Relaxed structures from a DFT study of H on N's site at the threading edge (a-type) dislocation in GaN (P63mc)

They can include metastable forms and reference structures, such as a clean host or a free molecule. Learned potentials proposed many of the starting structures, and made any amorphous part.

The defect in the dipole's cell (Ga340HN339), relaxed in r2SCAN:
680
Lattice="27.1075 0 -0.0001 1.6682 27.6389 -0.0003 0 0 10.3674" pbc="T T T"
Ga 19.479 0.158 0.003
Ga 22.832 0.19 0.011
Ga 16.096 0.298 0
Ga 26.242 0.374 0.01
Ga 12.693 0.507 0
Ga 2.547 0.567 0.007
Ga 5.94 0.71 0.003
Ga 9.301 0.689 0.001
Ga 21.151 2.887 0.001
Ga 24.475 2.952 0.002
Ga 0.745 3.113 0.002
Ga 4.166 3.315 0.001
Ga 7.627 3.471 0.001
Ga 1.477 17.213 0.001
Ga 4.531 17.361 0
Ga 21.235 19.448 0.044
Ga 2.9 20.076 0.001
Ga 6.047 20.162 0.001
Ga 9.199 20.171 -0.001
Ga 25.015 22.451 0.008
Ga 17.417 22.589 0.003
Ga 28.282 22.739 0.009
Ga 4.4 22.859 0.006
Ga 7.635 22.914 0.002
Ga 22.852 25.013 0.025
Ga 19.38 25.142 0.009
Ga 26.313 25.264 0.018
Ga 15.958 25.375 0
Ga 2.611 25.478 0.011
Ga 5.961 25.604 0.005
Ga 9.276 25.635 0.002
Ga 12.595 25.555 -0.001
Ga 20.796 22.296 0.054
N 18.031 8.427 1.942
N 21.16 8.378 1.942
N 24.295 8.424 1.943
N 14.937 8.567 1.942
N 27.401 8.563 1.943
N 3.32 8.792 1.935
N 11.918 8.786 1.934
N 6.14 9.19 1.885
N 9.1 9.181 1.886
N 19.632 11.179 1.93
N 22.697 11.172 1.929
N 16.595 11.312 1.933
N 25.743 11.295 1.933
N 1.629 11.525 1.935
N 13.606 11.532 1.934
N 4.566 11.82 1.921
N 10.674 11.818 1.919
N 7.622 11.938 1.915
N 21.168 13.927 1.913
N 18.151 14.042 1.92
N 24.189 14.012 1.918
N 15.182 14.289 1.932
N 27.16 14.268 1.933
N 3.031 14.51 1.934
N 12.208 14.52 1.93
N 6.08 14.65 1.93
N 9.165 14.653 1.93
N 19.674 16.724 1.901
N 22.674 16.701 1.874
N 16.75 17.042 1.929
N 25.599 17.003 1.928
N 1.481 17.227 1.941
N 13.759 17.251 1.934
N 4.532 17.373 1.94
N 7.624 17.426 1.939
N 10.714 17.385 1.937
N 21.208 19.403 1.855
N 23.976 19.724 1.878
N 18.405 19.782 1.919
N 26.953 19.939 1.94
N 15.401 19.974 1.933
N 2.924 20.082 1.946
N 12.324 20.108 1.941
N 6.054 20.164 1.947
N 9.198 20.173 1.945
N 20.68 22.389 1.947
N 19.471 0.148 1.973
N 22.822 0.166 1.98
N 16.087 0.286 1.966
N 26.244 0.347 1.973
N 2.547 0.534 1.97
N 12.693 0.48 1.965
N 5.942 0.689 1.973
N 9.302 0.669 1.971
N 17.838 2.912 1.963
N 21.148 2.874 1.964
N 24.472 2.93 1.966
N 0.747 3.085 1.966
N 14.485 3.052 1.962
N 4.167 3.282 1.97
N 11.084 3.256 1.967
N 7.628 3.462 1.982
N 19.529 5.619 1.955
N 22.782 5.622 1.955
N 16.267 5.699 1.956
N 26.059 5.706 1.958
N 2.282 5.875 1.962
N 12.959 5.862 1.96
N 9.553 6.137 1.972
N 5.701 6.151 1.973
N 17.394 22.579 1.961
N 24.985 22.554 2.035
N 28.253 22.724 1.969
N 4.391 22.847 1.961
N 14.117 22.769 1.953
N 7.632 22.904 1.957
N 10.87 22.878 1.955
N 22.818 25.002 1.999
N 19.346 25.166 1.972
N 26.319 25.256 1.982
N 2.612 25.446 1.972
N 15.949 25.354 1.962
N 12.594 25.535 1.962
N 5.961 25.582 1.966
N 9.276 25.617 1.964
Ga 19.731 18.547 2.519
Ga 22.662 18.523 2.519
Ga 19.029 21.574 2.529
Ga 19.488 2.001 2.593
Ga 22.816 2.019 2.597
Ga 16.132 2.127 2.591
Ga 26.196 2.179 2.599
Ga 12.744 2.322 2.594
Ga 2.495 2.367 2.6
Ga 5.923 2.545 2.6
Ga 9.324 2.527 2.598
Ga 21.155 4.716 2.591
Ga 17.88 4.755 2.589
Ga 24.437 4.77 2.592
Ga 0.656 4.916 2.593
Ga 14.574 4.889 2.589
Ga 4.051 5.114 2.598
Ga 11.196 5.094 2.595
Ga 7.631 5.325 2.635
Ga 16.435 7.537 2.589
Ga 19.58 7.458 2.588
Ga 22.742 7.46 2.589
Ga 25.896 7.542 2.59
Ga 1.902 7.694 2.592
Ga 13.335 7.685 2.59
Ga 4.915 7.909 2.592
Ga 10.324 7.898 2.591
Ga 21.163 10.209 2.583
Ga 18.074 10.261 2.585
Ga 24.256 10.256 2.585
Ga 15.029 10.407 2.586
Ga 27.314 10.4 2.587
Ga 3.202 10.63 2.586
Ga 12.037 10.626 2.584
Ga 6.121 10.977 2.584
Ga 9.12 10.971 2.584
Ga 19.627 13.001 2.575
Ga 22.701 12.991 2.576
Ga 16.597 13.144 2.579
Ga 25.749 13.123 2.581
Ga 1.619 13.366 2.584
Ga 13.621 13.375 2.582
Ga 4.591 13.629 2.588
Ga 10.652 13.629 2.586
Ga 7.622 13.736 2.587
Ga 21.159 15.736 2.551
Ga 24.226 15.828 2.562
Ga 18.13 15.861 2.57
Ga 15.187 16.133 2.579
Ga 27.165 16.108 2.585
Ga 3.045 16.337 2.591
Ga 12.199 16.347 2.586
Ga 6.089 16.468 2.59
Ga 9.158 16.471 2.588
Ga 25.535 18.837 2.573
Ga 16.842 18.892 2.574
Ga 1.425 19.064 2.592
Ga 13.824 19.086 2.583
Ga 4.507 19.202 2.591
Ga 10.743 19.214 2.587
Ga 7.626 19.254 2.59
Ga 15.702 21.795 2.572
Ga 26.701 21.755 2.622
Ga 2.8 21.909 2.6
Ga 12.461 21.937 2.584
Ga 6.022 21.995 2.593
Ga 9.24 22.005 2.589
Ga 21.021 24.151 2.566
Ga 24.656 24.341 2.638
Ga 17.599 24.411 2.574
Ga 28.07 24.54 2.608
Ga 14.227 24.603 2.584
Ga 4.315 24.678 2.598
Ga 7.623 24.74 2.593
Ga 10.914 24.716 2.589
Ga 22.811 26.885 2.599
Ga 19.416 27 2.587
Ga 26.246 27.082 2.606
Ga 16.017 27.192 2.589
Ga 2.55 27.272 2.603
Ga 5.939 27.422 2.597
Ga 12.629 27.38 2.591
Ga 9.284 27.463 2.594
Ga 7.617 8.455 2.713
Ga 23.677 21.37 2.77
N 21.155 4.732 4.549
N 17.882 4.771 4.548
N 14.58 4.907 4.549
N 16.443 7.533 4.534
N 19.582 7.46 4.535
N 22.74 7.463 4.536
N 25.889 7.542 4.535
N 1.883 7.685 4.53
N 13.355 7.673 4.53
N 4.88 7.884 4.52
N 10.36 7.872 4.52
N 7.617 8.162 4.506
N 18.069 10.25 4.526
N 21.162 10.202 4.525
N 24.261 10.246 4.526
N 15.023 10.389 4.527
N 27.322 10.382 4.528
N 3.211 10.61 4.525
N 12.029 10.606 4.524
N 6.136 10.935 4.502
N 9.106 10.928 4.502
N 19.618 12.984 4.512
N 22.706 12.977 4.513
N 16.585 13.126 4.52
N 25.766 13.099 4.519
N 1.636 13.342 4.527
N 13.606 13.352 4.525
N 4.607 13.605 4.52
N 10.638 13.605 4.519
N 7.624 13.714 4.515
N 21.156 15.704 4.481
N 18.121 15.844 4.506
N 24.244 15.791 4.494
N 15.179 16.11 4.523
N 27.176 16.081 4.529
N 3.058 16.316 4.53
N 12.19 16.327 4.526
N 6.095 16.453 4.528
N 9.155 16.456 4.527
N 22.711 18.427 4.455
N 19.693 18.515 4.457
N 25.531 18.809 4.528
N 16.845 18.868 4.521
N 1.427 19.044 4.539
N 13.826 19.07 4.531
N 4.511 19.193 4.539
N 7.629 19.247 4.537
N 10.744 19.204 4.535
N 19.011 21.555 4.542
N 15.712 21.792 4.543
N 12.468 21.939 4.545
N 6.02 22 4.55
N 9.243 22.01 4.546
N 19.486 2.025 4.559
N 22.819 2.048 4.561
N 16.132 2.152 4.556
N 26.197 2.212 4.56
N 2.496 2.401 4.562
N 12.743 2.351 4.558
N 9.322 2.549 4.568
N 5.925 2.568 4.57
N 24.436 4.791 4.55
N 0.65 4.94 4.551
N 4.046 5.141 4.56
N 11.201 5.118 4.559
N 7.631 5.335 4.593
N 23.372 21.415 4.615
N 26.64 21.742 4.57
N 2.785 21.912 4.556
N 21.038 24.216 4.564
N 17.598 24.436 4.552
N 24.627 24.36 4.597
N 14.229 24.622 4.551
N 28.058 24.562 4.57
N 4.313 24.698 4.56
N 10.915 24.731 4.553
N 7.624 24.756 4.555
N 22.813 26.92 4.574
N 19.418 27.029 4.562
N 26.243 27.115 4.571
N 16.015 27.222 4.556
N 2.55 27.305 4.565
N 5.941 27.449 4.563
N 12.627 27.404 4.558
N 9.284 27.484 4.56
Ga 22.683 16.626 5.118
Ga 19.476 0.173 5.19
Ga 22.831 0.197 5.193
Ga 16.087 0.312 5.186
Ga 26.241 0.376 5.196
Ga 12.691 0.509 5.184
Ga 2.544 0.563 5.191
Ga 5.939 0.708 5.187
Ga 9.3 0.689 5.185
Ga 17.838 2.931 5.182
Ga 21.151 2.891 5.185
Ga 24.475 2.954 5.186
Ga 0.745 3.113 5.186
Ga 14.485 3.076 5.181
Ga 4.165 3.313 5.184
Ga 11.082 3.287 5.181
Ga 7.626 3.471 5.184
Ga 19.531 5.625 5.178
Ga 22.782 5.629 5.179
Ga 16.271 5.705 5.176
Ga 26.056 5.716 5.178
Ga 2.275 5.885 5.174
Ga 12.965 5.87 5.171
Ga 5.701 6.178 5.17
Ga 9.548 6.161 5.168
Ga 18.031 8.417 5.177
Ga 21.16 8.37 5.177
Ga 24.295 8.414 5.178
Ga 27.4 8.547 5.179
Ga 14.94 8.551 5.178
Ga 3.313 8.769 5.179
Ga 11.926 8.762 5.177
Ga 6.171 9.134 5.157
Ga 9.068 9.124 5.157
Ga 19.626 11.16 5.172
Ga 22.701 11.153 5.173
Ga 16.584 11.293 5.175
Ga 25.757 11.272 5.176
Ga 1.643 11.502 5.177
Ga 13.594 11.508 5.174
Ga 4.587 11.792 5.173
Ga 10.653 11.789 5.172
Ga 7.622 11.914 5.171
Ga 21.163 13.896 5.159
Ga 18.138 14.022 5.17
Ga 24.209 13.979 5.166
Ga 27.182 14.244 5.177
Ga 15.165 14.264 5.171
Ga 3.051 14.489 5.179
Ga 12.19 14.497 5.176
Ga 6.088 14.635 5.178
Ga 9.157 14.637 5.177
Ga 19.672 16.702 5.153
Ga 16.739 17.022 5.167
Ga 25.616 16.985 5.18
Ga 1.493 17.212 5.183
Ga 13.749 17.232 5.177
Ga 4.538 17.363 5.184
Ga 7.624 17.418 5.182
Ga 10.707 17.373 5.18
Ga 21.225 19.201 5.195
Ga 23.968 19.688 5.23
Ga 18.424 19.759 5.168
Ga 26.942 19.927 5.199
Ga 15.412 19.962 5.177
Ga 2.918 20.079 5.192
Ga 12.328 20.102 5.181
Ga 6.052 20.164 5.187
Ga 9.198 20.172 5.183
Ga 20.635 22.466 5.215
Ga 17.401 22.606 5.171
Ga 28.208 22.726 5.204
Ga 14.125 22.782 5.178
Ga 4.376 22.858 5.191
Ga 7.627 22.915 5.186
Ga 10.871 22.889 5.182
Ga 22.847 25.048 5.211
Ga 19.347 25.192 5.187
Ga 26.302 25.276 5.224
Ga 15.95 25.382 5.182
Ga 2.6 25.468 5.197
Ga 5.956 25.601 5.189
Ga 9.274 25.634 5.185
Ga 12.592 25.556 5.183
Ga 24.874 22.52 5.291
N 21.234 19.407 7.043
N 12.696 0.477 7.149
N 17.839 2.907 7.147
N 21.147 2.871 7.148
N 14.488 3.046 7.147
N 19.528 5.617 7.139
N 22.781 5.62 7.139
N 16.267 5.696 7.14
N 26.059 5.705 7.142
N 2.282 5.875 7.146
N 12.96 5.86 7.144
N 18.03 8.424 7.126
N 21.159 8.375 7.126
N 24.295 8.421 7.127
N 14.938 8.568 7.126
N 27.402 8.561 7.127
N 3.319 8.793 7.119
N 11.919 8.785 7.118
N 6.14 9.19 7.069
N 9.1 9.181 7.07
N 19.629 11.169 7.112
N 22.696 11.165 7.113
N 16.596 11.315 7.117
N 25.745 11.288 7.117
N 1.628 11.529 7.12
N 13.606 11.532 7.117
N 4.566 11.821 7.104
N 10.674 11.818 7.103
N 7.622 11.938 7.099
N 21.157 13.9 7.091
N 24.193 13.99 7.1
N 18.157 14.051 7.106
N 15.183 14.29 7.114
N 27.154 14.278 7.121
N 3.03 14.512 7.116
N 12.209 14.52 7.114
N 6.079 14.65 7.114
N 9.165 14.653 7.113
N 22.655 16.581 7.052
N 19.695 16.753 7.079
N 16.755 17.044 7.108
N 25.567 17.029 7.124
N 1.473 17.229 7.122
N 13.762 17.251 7.118
N 4.528 17.372 7.124
N 7.623 17.426 7.123
N 10.715 17.385 7.121
N 18.413 19.776 7.1
N 26.922 19.931 7.137
N 15.406 19.975 7.119
N 2.912 20.077 7.136
N 12.326 20.108 7.126
N 6.05 20.162 7.133
N 9.198 20.173 7.13
N 20.81 22.299 7.127
N 17.41 22.582 7.13
N 28.248 22.713 7.146
N 4.389 22.844 7.142
N 14.122 22.769 7.135
N 7.631 22.903 7.14
N 10.871 22.878 7.138
N 15.956 25.348 7.145
N 12.595 25.534 7.146
N 9.277 25.616 7.148
N 19.474 0.139 7.159
N 22.823 0.167 7.161
N 16.097 0.269 7.152
N 26.244 0.348 7.158
N 2.547 0.533 7.154
N 5.942 0.688 7.156
N 9.303 0.668 7.154
N 24.472 2.93 7.15
N 0.748 3.085 7.15
N 4.167 3.281 7.154
N 11.085 3.255 7.151
N 7.628 3.462 7.166
N 9.554 6.136 7.156
N 5.701 6.152 7.157
N 23.849 19.721 7.18
N 24.975 22.507 7.171
N 22.82 24.999 7.181
N 19.375 25.115 7.156
N 26.32 25.258 7.18
N 2.612 25.443 7.155
N 5.961 25.581 7.15
Ga 22.683 18.332 7.621
Ga 21.13 15.687 7.744
Ga 24.239 15.792 7.749
Ga 22.209 20.991 7.719
Ga 19.488 1.995 7.779
Ga 22.817 2.018 7.781
Ga 16.137 2.117 7.777
Ga 26.196 2.178 7.783
Ga 12.745 2.319 7.778
Ga 2.495 2.367 7.783
Ga 5.923 2.544 7.784
Ga 9.325 2.527 7.782
Ga 21.155 4.713 7.775
Ga 17.88 4.752 7.773
Ga 24.437 4.77 7.776
Ga 0.656 4.916 7.777
Ga 14.575 4.885 7.773
Ga 4.051 5.114 7.781
Ga 11.197 5.093 7.779
Ga 7.632 5.324 7.819
Ga 16.434 7.534 7.773
Ga 19.579 7.456 7.772
Ga 22.741 7.458 7.772
Ga 25.896 7.541 7.774
Ga 1.902 7.694 7.776
Ga 13.336 7.684 7.774
Ga 4.915 7.91 7.775
Ga 10.324 7.898 7.775
Ga 21.161 10.205 7.767
Ga 18.071 10.257 7.769
Ga 24.257 10.252 7.769
Ga 15.03 10.408 7.77
Ga 27.316 10.398 7.772
Ga 3.201 10.632 7.769
Ga 12.038 10.626 7.768
Ga 6.12 10.978 7.768
Ga 9.12 10.971 7.768
Ga 19.619 12.985 7.759
Ga 22.699 12.981 7.758
Ga 16.599 13.149 7.764
Ga 25.753 13.114 7.765
Ga 1.615 13.373 7.769
Ga 13.622 13.376 7.765
Ga 4.589 13.63 7.772
Ga 10.652 13.63 7.77
Ga 7.622 13.736 7.77
Ga 18.138 15.873 7.754
Ga 15.19 16.132 7.763
Ga 27.147 16.129 7.771
Ga 3.037 16.339 7.774
Ga 12.2 16.347 7.769
Ga 6.086 16.468 7.774
Ga 9.158 16.471 7.772
Ga 19.712 18.555 7.751
Ga 16.835 18.885 7.761
Ga 25.473 18.903 7.815
Ga 1.401 19.066 7.778
Ga 13.824 19.086 7.769
Ga 4.499 19.202 7.777
Ga 10.743 19.214 7.772
Ga 7.624 19.253 7.774
Ga 18.951 21.549 7.774
Ga 15.697 21.794 7.765
Ga 26.627 21.771 7.775
Ga 2.789 21.91 7.778
Ga 12.462 21.937 7.769
Ga 6.02 21.995 7.775
Ga 9.24 22.005 7.773
Ga 21.076 24.173 7.789
Ga 24.652 24.237 7.808
Ga 17.599 24.411 7.775
Ga 28.065 24.528 7.785
Ga 14.228 24.603 7.772
Ga 4.314 24.675 7.78
Ga 7.623 24.74 7.777
Ga 10.914 24.715 7.774
Ga 22.825 26.879 7.788
Ga 19.43 26.977 7.779
Ga 26.244 27.075 7.792
Ga 16.019 27.188 7.775
Ga 2.549 27.27 7.784
Ga 5.939 27.421 7.78
Ga 12.63 27.379 7.776
Ga 9.284 27.463 7.778
Ga 7.617 8.456 7.897
H 22.572 18.126 9.456
N 22.088 20.91 9.642
N 19.488 2.015 9.744
N 22.82 2.043 9.746
N 16.136 2.143 9.739
N 26.196 2.211 9.744
N 12.744 2.349 9.742
N 2.497 2.404 9.746
N 21.155 4.729 9.733
N 17.883 4.767 9.732
N 24.436 4.79 9.734
N 0.65 4.941 9.735
N 14.581 4.904 9.733
N 4.046 5.143 9.744
N 11.202 5.117 9.742
N 16.443 7.531 9.718
N 19.582 7.459 9.719
N 22.74 7.463 9.72
N 25.888 7.543 9.719
N 1.882 7.687 9.714
N 13.356 7.672 9.713
N 4.878 7.886 9.704
N 10.359 7.871 9.704
N 7.616 8.163 9.69
N 18.068 10.249 9.71
N 21.162 10.203 9.709
N 24.26 10.248 9.71
N 15.024 10.39 9.711
N 27.319 10.387 9.712
N 3.208 10.614 9.709
N 12.029 10.605 9.708
N 6.134 10.936 9.685
N 9.106 10.928 9.686
N 19.616 12.983 9.696
N 22.703 12.98 9.696
N 16.587 13.129 9.703
N 25.758 13.111 9.703
N 1.625 13.354 9.711
N 13.606 13.352 9.708
N 4.603 13.607 9.704
N 10.637 13.605 9.702
N 7.622 13.714 9.699
N 21.143 15.699 9.671
N 24.214 15.818 9.682
N 18.134 15.852 9.686
N 15.182 16.108 9.706
N 27.136 16.112 9.714
N 3.045 16.318 9.714
N 12.191 16.327 9.71
N 6.091 16.453 9.712
N 9.154 16.456 9.71
N 19.789 18.514 9.654
N 16.867 18.855 9.702
N 25.345 18.879 9.736
N 1.387 19.04 9.725
N 13.836 19.069 9.715
N 4.499 19.19 9.724
N 7.626 19.246 9.721
N 10.747 19.203 9.719
N 18.968 21.545 9.724
N 15.707 21.791 9.727
N 26.783 21.766 9.732
N 2.83 21.91 9.736
N 12.468 21.938 9.728
N 6.034 21.998 9.732
N 9.247 22.008 9.729
N 17.603 24.427 9.74
N 14.231 24.62 9.736
N 4.321 24.7 9.744
N 10.917 24.73 9.736
N 7.627 24.756 9.739
N 19.427 26.999 9.745
N 16.017 27.217 9.74
N 2.554 27.312 9.747
N 12.628 27.403 9.742
N 5.943 27.451 9.746
N 9.286 27.485 9.744
N 9.323 2.549 9.752
N 5.926 2.57 9.754
N 7.632 5.336 9.777
N 21.07 24.158 9.751
N 24.648 24.298 9.785
N 28.08 24.571 9.753
N 22.825 26.898 9.761
N 26.243 27.109 9.756
Ga 6.17 9.135 10.341
Ga 9.068 9.124 10.341
Ga 24.005 20.337 10.345
Ga 17.84 2.926 10.366
Ga 14.488 3.071 10.364
Ga 11.083 3.286 10.365
Ga 19.531 5.624 10.362
Ga 22.782 5.629 10.363
Ga 16.272 5.703 10.36
Ga 26.056 5.716 10.361
Ga 2.274 5.886 10.357
Ga 12.966 5.868 10.355
Ga 5.701 6.179 10.354
Ga 9.549 6.16 10.352
Ga 18.031 8.416 10.361
Ga 21.16 8.37 10.361
Ga 24.295 8.415 10.362
Ga 14.941 8.551 10.361
Ga 27.398 8.55 10.363
Ga 3.311 8.772 10.362
Ga 11.926 8.761 10.361
Ga 19.625 11.159 10.358
Ga 22.701 11.154 10.357
Ga 16.585 11.295 10.358
Ga 25.754 11.278 10.361
Ga 1.639 11.509 10.36
Ga 13.594 11.507 10.358
Ga 4.586 11.793 10.357
Ga 10.653 11.789 10.356
Ga 7.622 11.914 10.355
Ga 21.157 13.888 10.354
Ga 18.139 14.03 10.352
Ga 24.202 13.987 10.356
Ga 15.165 14.263 10.356
Ga 27.17 14.264 10.358
Ga 3.047 14.491 10.364
Ga 12.19 14.497 10.36
Ga 6.085 14.635 10.362
Ga 9.156 14.637 10.361
Ga 22.65 16.586 10.354
Ga 19.679 16.729 10.354
Ga 16.743 17.015 10.356
Ga 25.568 17.045 10.356
Ga 13.752 17.23 10.361
Ga 7.621 17.417 10.365
Ga 10.707 17.372 10.364
Ga 18.449 19.747 10.355
Ga 26.891 19.936 10.36
Ga 15.427 19.958 10.361
Ga 12.333 20.101 10.364
Ga 14.126 22.778 10.364
Ga 10.874 22.887 10.366
